{"formula": "(110)-oriented RuCrNbTa surface", "sg": "P4mm", "case": "d_slab = 4.4 Å", "xc": "MS-PBEl", "total magnetic moment per atom [Bohr magnetons per atom]": 0.48}
{"formula": "(10-10)-oriented Pd2Co3Fe surface", "sg": "P-3m1", "case": "d_slab = 4.5 Å", "xc": "HSE06 hybrid DFT", "total magnetic moment per atom [Bohr magnetons per atom]": 1.68}
{"formula": "VNbAs2Te2", "sg": "C2/c", "xc": "DFT-LDA", "total magnetic moment per atom [Bohr magnetons per atom]": 0.20}
{"formula": "CrPd3Cu3", "case": "(0001) film, about 11 Å thick (on the ordered crystal's own axes), with V for the outermost Cr", "xc": "r2SCAN meta-GGA", "total magnetic moment per atom [Bohr magnetons per atom]": 0.50}